DFT results

Cs₄KClI₄ [Immm] / GGA-PBEsol / theoretical band gap 3.89 eV